First-principles data

r2SCANh run on Ga8Se3S5 [P1], neutral S vacancy (site 2 of 5), 32-atom cell finished: theoretical widest gap near the Fermi level = 1.046 eV, theoretical gap between filled and empty levels = 1.046 eV
HISS run on BiTe2 [#12], 2D sheet, 1 layer finished: theoretical smallest direct gap = 1.791 eV, hole mass (harmonic mean over directions) = 0.196 m_e
GGA-PBEsol run on Cs2BaSn2S4 [#12] finished: energy of formation = -1.14 eV/atom
r²SCAN run on Y5PdAl4 [#123], neutral antisite yttrium on the aluminum sublattice (8-fold site), 40-atom cell, from the pure elements finished: defect formation energy = 1.63 eV